Within DFT (r2SCAN), Hf2VZn in P4/mmm, tetragonal is found to have a net magnetization of 0.0 μB per atom.
VCoGa5 in P4/mmm was studied in DFT (r2SCAN), where its net magnetization equals 0.0 μB per atom.
SrEuAmNbO6 in P-1 was studied in DFT (r2SCAN), where its net magnetization equals 1.3 μB per atom.
Pu2P3N7 in P2_12_12, orthorhombic was studied in DFT (r2SCAN), where its net magnetization equals 0.8 μB per atom.
HgRhPuO6 in P-31c, trigonal was studied in DFT (r2SCAN), where its net magnetization equals 0.0 μB per atom.
Within DFT (r2SCAN), Ti4Nb4Zn in I4/mmm is found to have a net magnetization of 0.0 μB per atom.
Within DFT (r2SCAN), Ba4LaIr3O12 in C2/m, monoclinic is found to have a net magnetization of 0.0 μB per atom.
Sc2V4Ge3C3 in C2/c, monoclinic was studied in DFT (r2SCAN), where its net magnetization equals 0.0 μB per atom.